Relaxed structures from a DFT study of Mn substituting for Si at the coincidence interface of B20 CoSi(001) with Ti-terminated TiN(111)

They can include metastable forms and reference structures, such as a clean host or a free molecule. Learned potentials proposed many of the starting structures, and made any amorphous part.

A periodic cell (Co72MnN45Si71Ti60, net moment 10.8 μB), relaxed in r2SCAN with the first 54 atoms held:
249
Lattice="8.7644 0 0 -4.3822 13.1466 0 -0.7296 0.1152 23.0593" pbc="T T T"
N 1.45 0.997 18.618
N 7.294 0.954 18.637
N 2.917 3.534 18.581
N 0.014 3.611 18.566
N 5.823 3.569 18.634
N -1.472 6.168 18.585
N 1.44 6.208 18.599
N 4.365 6.162 18.616
N 4.38 0.949 18.683
N -2.945 8.817 18.679
N -0.006 8.824 18.674
N 2.901 8.774 18.662
N -1.475 11.44 18.699
N -4.361 11.509 18.673
N 1.457 11.472 18.734
Ti 2.895 5.268 19.647
Ti -1.435 2.768 19.661
Ti -1.472 7.897 19.737
Ti 2.973 10.552 19.706
Ti 0.004 0.122 19.779
Ti 2.877 0.099 19.753
Ti 4.371 2.693 19.843
Ti 1.453 2.789 19.82
Ti 5.835 5.296 19.815
Ti -0.015 5.352 19.8
Ti 4.337 7.865 19.83
Ti -2.953 10.542 19.849
Ti 1.444 7.903 19.906
Ti -0.01 10.596 19.942
Ti 1.472 13.241 19.915
Co -0.924 4.048 21.729
Co 3.558 4.154 21.725
Si 2.731 1.835 21.796
Si -1.687 6.347 21.818
Si 2.69 6.474 21.803
Si 6.923 1.785 21.872
Co -0.784 8.612 21.863
Co 3.519 8.699 21.856
Co -0.718 12.825 21.891
Co 3.406 12.785 21.879
Si -1.666 10.73 22
Si 2.469 10.727 22.034
Si 1.313 4.169 22.196
Si -3.056 12.839 22.184
Si 5.69 4.057 22.405
Si -3.041 8.518 22.393
Co 0.435 1.923 22.494
Co 0.453 6.366 22.608
Co 4.849 6.366 22.59
Si 1.326 8.508 22.609
Co 4.795 1.92 22.721
Co -3.926 10.729 22.677
Si 1.307 12.811 22.71
Co 0.402 10.696 22.89
Co -1.049 5.257 0.843
Co 3.326 5.259 0.805
Co 3.291 0.836 0.852
Co 7.752 0.876 0.948
Si -0.145 3.103 0.877
Si 4.185 3.124 0.881
Si -0.159 7.498 0.941
Si 4.239 7.514 0.927
Co -1.077 9.619 0.971
Co 3.347 9.647 1.016
Si -0.192 11.888 1.048
Si 4.241 11.868 1.019
Si 1.196 0.914 1.708
Si 1.205 5.285 1.669
Si 5.575 5.286 1.671
Si 5.566 0.922 1.783
Co 2.078 3.036 1.752
Co 6.473 3.05 1.782
Co -2.302 7.423 1.794
Co 2.09 7.429 1.809
Si -3.189 9.679 1.776
Si 1.201 9.668 1.863
Co -2.31 11.812 1.868
Co 2.088 11.829 1.91
Co -0.113 3.974 3.032
Co 4.25 3.973 3.028
Si 3.371 1.735 3.122
Si 7.776 1.743 3.144
Si -0.99 6.102 3.099
Si 3.396 6.106 3.091
Co -0.132 8.338 3.105
Co 4.267 8.346 3.102
Co -0.135 12.756 3.139
Co 4.277 12.753 3.137
Si -0.997 10.498 3.196
Si 3.404 10.507 3.208
Si 2.016 3.921 3.902
Si 6.401 3.923 3.905
Co 1.155 1.778 4.001
Co 5.523 1.778 4.006
Co 1.148 6.162 3.964
Co 5.529 6.157 3.959
Si -2.354 8.301 3.957
Si 2.028 8.302 3.964
Co -3.227 10.547 4.047
Si -2.37 12.69 4
Si 2.018 12.693 4.014
Co 1.148 10.551 4.058
Co -1.042 5.238 5.235
Co 3.336 5.245 5.228
Co 3.332 0.857 5.301
Co 7.73 0.861 5.3
Si -0.176 3.098 5.29
Si 4.199 3.098 5.282
Si -0.171 7.48 5.321
Si 4.223 7.488 5.313
Co -1.037 9.63 5.319
Co 3.338 9.625 5.322
Si -0.168 11.866 5.39
Si 4.217 11.863 5.386
Si 1.192 5.29 6.086
Si 5.593 5.282 6.08
Si 1.186 0.913 6.179
Si 5.59 0.901 6.162
Co 2.055 3.037 6.157
Co 6.466 3.039 6.158
Co -2.308 7.434 6.179
Co 2.059 7.441 6.192
Si -3.167 9.671 6.175
Si 1.211 9.689 6.191
Co -2.312 11.815 6.276
Co 2.083 11.811 6.271
Co -0.12 3.99 7.407
Co 4.283 3.965 7.386
Si 3.401 6.119 7.424
Si 3.372 1.722 7.509
Si -1.001 6.107 7.508
Co -0.084 8.353 7.481
Co 4.283 8.361 7.47
Co -0.078 12.736 7.524
Co 4.28 12.749 7.528
Si 7.767 1.739 7.589
Si -0.966 10.491 7.597
Si 3.415 10.52 7.647
Si 1.985 3.896 8.25
Si 6.438 3.925 8.283
Co 5.537 6.135 8.284
Co 1.104 6.173 8.326
Co 5.556 1.779 8.35
Si -2.326 8.248 8.36
Si 2.033 8.276 8.354
Co -3.187 10.473 8.426
Si -2.415 12.647 8.438
Co 1.084 1.817 8.457
Co 1.158 10.533 8.464
Si 2.098 12.689 8.454
Co 3.318 5.212 9.453
Co 3.312 0.856 9.609
Si 4.222 3.108 9.645
Co -0.997 5.184 9.675
Co -0.987 9.519 9.724
Co 3.369 9.491 9.709
Si 4.25 7.388 9.759
Co 7.68 0.963 9.895
Si -0.155 11.866 9.908
Si -0.117 7.384 10.012
Mn 4.24 11.812 10.092
Si -0.131 3.104 10.282
Si 5.378 5.189 10.339
Si 1.268 5.167 10.367
Si 5.398 1.002 10.499
Co 2.201 3.07 10.467
Co 6.311 3.14 10.489
Co -2.329 7.217 10.507
Co 2.132 7.278 10.508
Si -3.165 9.481 10.546
Si 1.256 0.888 10.571
Si 1.242 9.562 10.552
Co -2.194 11.714 10.633
Co 1.914 11.869 10.651
Ti 2.911 5.337 12.429
Ti 2.911 0.087 12.516
Ti 4.385 2.694 12.457
Ti -0.035 5.385 12.5
Ti 4.362 8.021 12.457
Ti -1.508 8.058 12.533
Ti -0.022 10.632 12.536
Ti 1.415 2.688 12.609
Ti 7.302 2.68 12.607
Ti 1.44 8.027 12.633
Ti 2.897 10.581 12.572
Ti -4.401 13.179 12.586
Ti 5.888 5.377 12.664
Ti -2.948 10.663 12.715
Ti 1.491 13.168 12.698
N 4.378 4.459 13.639
N 2.923 1.831 13.68
N 5.828 1.831 13.735
N -1.446 4.43 13.697
N 1.446 4.489 13.668
N -0.03 7.11 13.689
N 2.913 7.103 13.688
N 5.822 7.155 13.704
N -1.481 9.764 13.741
N -0.017 12.362 13.727
N -0.015 1.794 13.752
N 4.355 9.719 13.757
N 1.444 9.76 13.781
N 2.926 12.312 13.799
N -2.923 12.398 13.78
Ti 1.462 0.957 14.945
Ti 4.366 0.966 14.948
Ti -0.02 3.598 14.929
Ti 2.934 3.6 14.861
Ti 5.824 3.57 14.899
Ti -1.471 6.216 14.907
Ti 1.455 6.21 14.872
Ti 4.353 6.211 14.877
Ti -2.94 8.843 14.946
Ti 2.916 8.837 14.944
Ti -0.029 8.857 14.944
Ti 7.304 0.945 14.965
Ti -1.446 11.485 14.964
Ti 1.438 11.456 14.966
Ti 4.358 11.481 14.994
N 2.913 5.339 16.129
N 5.825 5.343 16.148
N -0.009 5.351 16.148
N 1.465 2.716 16.158
N 4.37 2.707 16.154
N 7.288 2.71 16.165
N -1.477 7.965 16.185
N 1.442 7.97 16.186
N 4.367 7.96 16.177
N -2.926 10.59 16.223
N -0.014 10.587 16.229
N 2.906 10.578 16.217
N -4.387 13.223 16.207
N -1.456 13.217 16.204
N 1.44 13.214 16.217
Ti 0.007 1.828 17.41
Ti 2.915 1.832 17.419
Ti 5.825 1.818 17.423
Ti 1.442 4.447 17.357
Ti 4.392 4.444 17.402
Ti -1.483 4.473 17.406
Ti -0.004 7.084 17.418
Ti 2.904 7.091 17.418
Ti 5.817 7.079 17.424
Ti -2.932 12.327 17.433
Ti -1.467 9.724 17.485
Ti 1.435 9.718 17.486
Ti 4.373 9.709 17.469
Ti 0.005 12.33 17.507
Ti 2.904 12.357 17.474

A periodic cell (Co72MnN45Si71Ti60, net moment 8.8 μB), relaxed in r2SCAN with the first 54 atoms held:
249
Lattice="8.7644 0 0 -4.3822 13.1466 0 -0.7296 0.1152 23.0593" pbc="T T T"
N 1.45 0.997 18.618
N 7.294 0.954 18.637
N 2.917 3.534 18.581
N 0.014 3.611 18.566
N 5.823 3.569 18.634
N -1.472 6.168 18.585
N 1.44 6.208 18.599
N 4.365 6.162 18.616
N 4.38 0.949 18.683
N -2.945 8.817 18.679
N -0.006 8.824 18.674
N 2.901 8.774 18.662
N -1.475 11.44 18.699
N -4.361 11.509 18.673
N 1.457 11.472 18.734
Ti 2.895 5.268 19.647
Ti -1.435 2.768 19.661
Ti -1.472 7.897 19.737
Ti 2.973 10.552 19.706
Ti 0.004 0.122 19.779
Ti 2.877 0.099 19.753
Ti 4.371 2.693 19.843
Ti 1.453 2.789 19.82
Ti 5.835 5.296 19.815
Ti -0.015 5.352 19.8
Ti 4.337 7.865 19.83
Ti -2.953 10.542 19.849
Ti 1.444 7.903 19.906
Ti -0.01 10.596 19.942
Ti 1.472 13.241 19.915
Co -0.924 4.048 21.729
Co 3.558 4.154 21.725
Si 2.731 1.835 21.796
Si -1.687 6.347 21.818
Si 2.69 6.474 21.803
Si 6.923 1.785 21.872
Co -0.784 8.612 21.863
Co 3.519 8.699 21.856
Co -0.718 12.825 21.891
Co 3.406 12.785 21.879
Si -1.666 10.73 22
Si 2.469 10.727 22.034
Si 1.313 4.169 22.196
Si -3.056 12.839 22.184
Si 5.69 4.057 22.405
Si -3.041 8.518 22.393
Co 0.435 1.923 22.494
Co 0.453 6.366 22.608
Co 4.849 6.366 22.59
Si 1.326 8.508 22.609
Co 4.795 1.92 22.721
Co -3.926 10.729 22.677
Si 1.307 12.811 22.71
Co 0.402 10.696 22.89
Co -1.049 5.261 0.844
Co 3.326 5.263 0.805
Co 3.291 0.84 0.853
Co 7.751 0.881 0.948
Si -0.146 3.107 0.877
Si 4.185 3.128 0.881
Si -0.16 7.502 0.942
Si 4.239 7.519 0.927
Co -1.078 9.623 0.971
Co 3.347 9.652 1.017
Si -0.192 11.892 1.048
Si 4.24 11.873 1.019
Si 1.194 0.921 1.708
Si 1.204 5.292 1.67
Si 5.574 5.295 1.671
Si 5.565 0.929 1.783
Co 2.077 3.044 1.751
Co 6.472 3.058 1.782
Co -2.304 7.433 1.795
Co 2.09 7.438 1.808
Si -3.19 9.688 1.777
Si 1.201 9.676 1.863
Co -2.31 11.82 1.867
Co 2.086 11.838 1.91
Co -0.118 3.985 3.031
Co 4.247 3.985 3.026
Si 3.368 1.748 3.121
Si 7.775 1.753 3.143
Si -0.992 6.114 3.098
Si 3.395 6.118 3.091
Co -0.135 8.35 3.104
Co 4.264 8.36 3.103
Co -0.141 12.767 3.139
Co 4.274 12.762 3.135
Si -1.001 10.507 3.196
Si 3.403 10.521 3.208
Si 2.012 3.934 3.9
Si 6.399 3.938 3.904
Co 1.149 1.79 4.004
Co 5.523 1.793 4
Co 1.146 6.174 3.961
Co 5.526 6.174 3.962
Si -2.357 8.317 3.955
Si 2.027 8.316 3.965
Si -2.373 12.704 3.999
Si 2.016 12.708 4.01
Co -3.228 10.562 4.053
Co 1.142 10.565 4.057
Co -1.045 5.256 5.236
Co 3.33 5.262 5.229
Co 3.326 0.879 5.297
Co 7.729 0.872 5.304
Si -0.18 3.115 5.293
Si 4.197 3.117 5.276
Si -0.174 7.496 5.316
Si 4.219 7.506 5.314
Co -1.054 9.643 5.329
Co 3.346 9.646 5.322
Si -0.182 11.877 5.383
Si 4.222 11.888 5.395
Si 1.184 5.311 6.086
Si 5.591 5.303 6.079
Si 1.183 0.926 6.185
Si 5.586 0.929 6.151
Co 2.048 3.062 6.155
Co 6.464 3.057 6.157
Co -2.305 7.463 6.189
Co 2.05 7.461 6.185
Si -3.171 9.702 6.198
Si 1.206 9.701 6.175
Co -2.319 11.831 6.28
Co 2.083 11.835 6.279
Co -0.123 4.006 7.417
Co 4.279 3.991 7.377
Si 3.395 6.144 7.421
Si 3.371 1.765 7.495
Si -1.005 6.125 7.509
Co -0.105 8.389 7.471
Co 4.291 8.379 7.484
Co -0.086 12.768 7.495
Si 7.766 1.752 7.589
Si 3.422 10.522 7.601
Co -4.478 12.772 7.569
Si -0.987 10.54 7.66
Si 1.986 3.931 8.25
Co 5.548 1.807 8.349
Si 6.43 3.946 8.278
Co 1.099 6.204 8.32
Co 5.533 6.163 8.278
Co 1.086 1.848 8.449
Si -2.338 8.281 8.367
Si 2.031 8.297 8.352
Co 1.187 10.525 8.421
Si -2.337 12.682 8.446
Si 2.023 12.713 8.442
Co -3.241 10.544 8.498
Co 3.317 5.245 9.453
Co 3.304 0.984 9.622
Si 4.219 3.151 9.658
Co -1.005 5.202 9.666
Co -1.004 9.506 9.74
Co 3.364 9.56 9.715
Si 4.245 7.417 9.756
Co 7.73 0.89 9.859
Si -0.117 7.402 10.017
Mn -0.142 11.916 9.988
Si 4.246 11.771 10.109
Si -0.139 3.11 10.223
Si 5.379 5.206 10.334
Si 1.259 5.217 10.361
Si 5.422 0.996 10.485
Co 2.184 3.139 10.48
Co 6.317 3.145 10.483
Co -2.331 7.218 10.511
Co 2.136 7.321 10.5
Si 1.266 0.964 10.572
Si -3.161 9.441 10.57
Si 1.225 9.626 10.556
Co 2.119 11.855 10.635
Co -2.373 11.752 10.655
Ti 2.907 5.329 12.428
Ti 2.911 0.076 12.52
Ti 4.386 2.696 12.46
Ti -0.036 5.376 12.5
Ti 4.361 8.014 12.46
Ti -1.504 8.051 12.539
Ti -4.4 13.137 12.527
Ti 1.414 2.674 12.614
Ti 7.303 2.659 12.591
Ti 1.442 8.03 12.624
Ti -0.008 10.62 12.575
Ti 2.91 10.569 12.582
Ti 5.892 5.37 12.663
Ti -2.942 10.649 12.723
Ti 1.481 13.155 12.691
N 4.378 4.452 13.636
N -0.017 1.778 13.742
N 2.921 1.825 13.679
N 5.831 1.817 13.726
N -1.445 4.415 13.69
N 1.445 4.481 13.666
N -0.027 7.101 13.687
N 2.913 7.096 13.685
N 5.823 7.147 13.706
N -0.016 12.352 13.738
N 4.361 9.71 13.769
N -1.475 9.754 13.753
N 1.451 9.755 13.791
N 2.926 12.307 13.797
N -2.925 12.388 13.78
Ti 1.457 0.95 14.935
Ti 4.364 0.956 14.941
Ti -0.022 3.599 14.928
Ti 2.933 3.593 14.861
Ti 5.825 3.559 14.894
Ti -1.472 6.208 14.906
Ti 1.456 6.203 14.869
Ti 4.355 6.203 14.877
Ti -0.024 8.845 14.949
Ti 2.917 8.83 14.945
Ti 7.307 0.936 14.951
Ti -2.937 8.835 14.95
Ti -1.444 11.482 14.97
Ti 1.438 11.456 14.977
Ti 4.36 11.477 14.992
N -0.009 5.345 16.148
N 2.914 5.335 16.129
N 5.826 5.336 16.147
N 1.464 2.71 16.155
N 4.371 2.702 16.153
N 7.289 2.702 16.159
N -1.476 7.959 16.186
N 1.444 7.965 16.188
N 4.368 7.954 16.179
N -2.927 10.587 16.225
N -0.012 10.584 16.233
N 2.909 10.575 16.219
N -4.388 13.22 16.203
N -1.458 13.215 16.203
N 1.442 13.213 16.216
Ti 0.007 1.825 17.407
Ti 2.915 1.831 17.418
Ti 5.826 1.816 17.421
Ti 1.442 4.444 17.357
Ti 4.392 4.442 17.402
Ti -1.483 4.47 17.405
Ti -0.004 7.08 17.417
Ti 2.904 7.088 17.418
Ti 5.817 7.076 17.426
Ti -2.932 12.327 17.434
Ti -1.466 9.723 17.487
Ti 1.436 9.718 17.488
Ti 4.373 9.707 17.47
Ti 0.005 12.33 17.51
Ti 2.906 12.356 17.475

A periodic cell (Co72MnN45Si71Ti60, net moment 2.3 μB), relaxed in r2SCAN with the first 54 atoms held:
249
Lattice="8.7644 0 0 -4.3822 13.1466 0 -0.7296 0.1152 23.0593" pbc="T T T"
N 1.45 0.997 18.618
N 7.294 0.954 18.637
N 2.917 3.534 18.581
N 0.014 3.611 18.566
N 5.823 3.569 18.634
N -1.472 6.168 18.585
N 1.44 6.208 18.599
N 4.365 6.162 18.616
N 4.38 0.949 18.683
N -2.945 8.817 18.679
N -0.006 8.824 18.674
N 2.901 8.774 18.662
N -1.475 11.44 18.699
N -4.361 11.509 18.673
N 1.457 11.472 18.734
Ti 2.895 5.268 19.647
Ti -1.435 2.768 19.661
Ti -1.472 7.897 19.737
Ti 2.973 10.552 19.706
Ti 0.004 0.122 19.779
Ti 2.877 0.099 19.753
Ti 4.371 2.693 19.843
Ti 1.453 2.789 19.82
Ti 5.835 5.296 19.815
Ti -0.015 5.352 19.8
Ti 4.337 7.865 19.83
Ti -2.953 10.542 19.849
Ti 1.444 7.903 19.906
Ti -0.01 10.596 19.942
Ti 1.472 13.241 19.915
Co -0.924 4.048 21.729
Co 3.558 4.154 21.725
Si 2.731 1.835 21.796
Si -1.687 6.347 21.818
Si 2.69 6.474 21.803
Si 6.923 1.785 21.872
Co -0.784 8.612 21.863
Co 3.519 8.699 21.856
Co -0.718 12.825 21.891
Co 3.406 12.785 21.879
Si -1.666 10.73 22
Si 2.469 10.727 22.034
Si 1.313 4.169 22.196
Si -3.056 12.839 22.184
Si 5.69 4.057 22.405
Si -3.041 8.518 22.393
Co 0.435 1.923 22.494
Co 0.453 6.366 22.608
Co 4.849 6.366 22.59
Si 1.326 8.508 22.609
Co 4.795 1.92 22.721
Co -3.926 10.729 22.677
Si 1.307 12.811 22.71
Co 0.402 10.696 22.89
Co -1.052 5.267 0.846
Co 3.325 5.266 0.806
Co 3.29 0.845 0.852
Co 7.749 0.885 0.946
Si -0.146 3.113 0.877
Si 4.185 3.133 0.881
Si -0.161 7.505 0.944
Si 4.236 7.521 0.929
Co -1.081 9.625 0.972
Co 3.345 9.653 1.016
Si -0.192 11.894 1.046
Si 4.238 11.874 1.016
Si 1.194 0.929 1.704
Si 1.204 5.3 1.673
Si 5.572 5.3 1.674
Si 5.565 0.935 1.781
Co 2.075 3.052 1.751
Co 6.47 3.067 1.782
Co -2.308 7.436 1.8
Co 2.086 7.442 1.813
Si -3.192 9.691 1.779
Si 1.199 9.678 1.865
Co -2.312 11.824 1.863
Co 2.084 11.84 1.907
Co -0.117 3.996 3.032
Co 4.246 3.994 3.029
Si 3.37 1.759 3.117
Si 7.775 1.764 3.137
Si -0.993 6.123 3.104
Si 3.393 6.127 3.098
Co -0.138 8.355 3.108
Co 4.266 8.362 3.107
Co -0.141 12.775 3.132
Co 4.275 12.771 3.127
Si -1.003 10.513 3.195
Si 3.4 10.523 3.206
Si 2.012 3.948 3.903
Si 6.398 3.95 3.908
Co 1.152 1.809 3.992
Co 5.52 1.807 3.997
Co 1.141 6.185 3.968
Co 5.525 6.184 3.969
Si -2.36 8.325 3.966
Si 2.024 8.322 3.971
Co -3.232 10.571 4.046
Si -2.372 12.716 3.991
Si 2.012 12.717 4.001
Co 1.139 10.572 4.055
Co -1.049 5.272 5.246
Co 3.328 5.271 5.235
Co 3.328 0.897 5.291
Co 7.719 0.892 5.285
Si -0.184 3.127 5.29
Si 4.198 3.13 5.284
Si -0.177 7.513 5.335
Si 4.222 7.519 5.331
Co -1.052 9.656 5.325
Co 3.338 9.655 5.322
Si -0.18 11.895 5.377
Si 4.213 11.897 5.372
Si 5.584 0.935 6.148
Si 1.186 5.329 6.096
Si 5.589 5.317 6.091
Si 1.18 0.943 6.158
Co 2.043 3.062 6.174
Co 6.46 3.068 6.157
Co -2.314 7.482 6.21
Co 2.05 7.479 6.185
Si -3.178 9.723 6.195
Si 1.197 9.717 6.187
Co 2.072 11.848 6.247
Co -2.313 11.863 6.253
Co -0.113 4.011 7.414
Co 4.272 3.998 7.386
Si 3.393 6.163 7.434
Si 3.383 1.766 7.508
Si -1.003 6.147 7.523
Co -0.109 8.406 7.501
Co 4.287 8.401 7.495
Co -0.093 12.783 7.503
Co 4.261 12.807 7.498
Si 7.765 1.77 7.589
Si -1 10.542 7.61
Si 3.394 10.549 7.598
Si 1.995 3.949 8.259
Si 6.429 3.954 8.278
Co 1.11 6.204 8.327
Co 5.535 6.173 8.284
Si 2.019 8.312 8.345
Co 5.56 1.799 8.35
Si -2.344 8.322 8.413
Co -3.245 10.623 8.431
Co 1.131 10.591 8.447
Si -2.401 12.728 8.4
Si 2.066 12.733 8.407
Co 1.084 1.856 8.452
Co 3.332 5.257 9.47
Co 3.343 0.888 9.615
Si 4.231 3.137 9.648
Co -0.998 5.202 9.667
Co 3.298 9.596 9.691
Si 4.255 7.454 9.776
Co -0.95 9.599 9.752
Co 7.77 0.848 9.875
Si -0.115 7.423 9.99
Si -0.142 11.905 9.967
Si -0.126 3.102 10.251
Si 5.385 5.199 10.333
Si 4.268 11.655 10.281
Si 1.268 5.215 10.366
Si 5.462 1.02 10.492
Co 2.209 3.123 10.472
Co 6.333 3.155 10.479
Co -2.304 7.189 10.534
Co 2.137 7.322 10.5
Mn -3.22 9.435 10.54
Si 1.231 9.586 10.548
Si 1.297 0.959 10.578
Co -2.256 11.82 10.616
Co 2.011 11.883 10.607
Ti 2.907 5.315 12.434
Ti 2.917 0.078 12.527
Ti 4.39 2.679 12.45
Ti -0.038 5.362 12.5
Ti 4.354 7.985 12.511
Ti -0.018 10.619 12.534
Ti -4.386 13.14 12.538
Ti 7.308 2.649 12.597
Ti 1.417 2.67 12.618
Ti -1.492 8.035 12.561
Ti 1.444 8.018 12.631
Ti 2.924 10.563 12.555
Ti 5.891 5.356 12.669
Ti -2.943 10.643 12.67
Ti 1.489 13.152 12.694
N 4.379 4.442 13.64
N -0.012 1.777 13.747
N 2.926 1.82 13.683
N 5.832 1.81 13.731
N -1.444 4.41 13.696
N 1.446 4.476 13.67
N -0.023 7.09 13.692
N 2.909 7.085 13.694
N 5.826 7.135 13.717
N -1.477 9.753 13.741
N -0.012 12.347 13.729
N 4.365 9.704 13.761
N 1.452 9.752 13.78
N 2.932 12.303 13.787
N -2.919 12.377 13.772
Ti 1.458 0.948 14.94
Ti 4.368 0.955 14.948
Ti -0.019 3.593 14.93
Ti 2.935 3.585 14.862
Ti 5.825 3.552 14.894
Ti -1.472 6.203 14.914
Ti 1.457 6.201 14.874
Ti 4.356 6.196 14.889
Ti -2.932 8.836 14.947
Ti -0.022 8.843 14.945
Ti 7.312 0.934 14.961
Ti 2.915 8.831 14.952
Ti 1.441 11.443 14.96
Ti -1.443 11.472 14.958
Ti 4.364 11.465 14.979
N 2.914 5.33 16.133
N 1.466 2.706 16.158
N 4.372 2.698 16.155
N 7.29 2.698 16.162
N -0.008 5.341 16.151
N 5.827 5.332 16.151
N -1.474 7.959 16.187
N 1.444 7.964 16.189
N 4.369 7.954 16.18
N -2.924 10.585 16.22
N -0.012 10.583 16.226
N 2.91 10.575 16.215
N -4.386 13.213 16.202
N -1.456 13.208 16.2
N 1.444 13.206 16.213
Ti 0.008 1.824 17.409
Ti 2.916 1.828 17.419
Ti 5.826 1.814 17.423
Ti 1.443 4.441 17.358
Ti 4.392 4.44 17.402
Ti -1.482 4.468 17.405
Ti -0.003 7.081 17.418
Ti 2.904 7.088 17.422
Ti 5.817 7.077 17.428
Ti -2.932 12.325 17.431
Ti -1.466 9.722 17.485
Ti 1.435 9.716 17.485
Ti 4.373 9.707 17.47
Ti 0.006 12.328 17.507
Ti 2.906 12.354 17.472
